DFT (r2SCAN) predicts that the (110) surface of HoCoC in P42/mmc has a surface energy of 2.34 J/m².